formula  symmetry  functional  calculated E_gap [eV]
cubic Mg4HfSnO8  F-43m, no. 216  BLYP  2.42
rhombohedral Al7P2AsSb4  R3m, no. 160  optB86b-vdW  0.39